Simulation summary

crystal  space group  method  unscreened free-electron (Drude) plasma energy [eV]  lowest unscreened intraband plasma energy over electric-field directions [eV]  first (lowest) plasmon energy [eV]  extent of the optically clear region above the plasmon energy [eV]  −ε1/ε2 at 633 nm  total solar absorptance of an opaque surface [%]
Ca-Zn compound Ca3Zn  Pnma, no. 62  r2SCAN  2.63  2.43  3.88  0.00  1.7  25